First-principles data

compound, system, functional, result
cubic Ag3PO4, -, r²SCAN, closest P–O contact distance 1.55 Å; closest Ag–O contact distance 2.38 Å
trigonal Te, "vacancy-mediated Te self-diffusion, path: the easiest", r2SCAN+rVV10 on a learned potential's paths, activation barrier for hopping 0.23 eV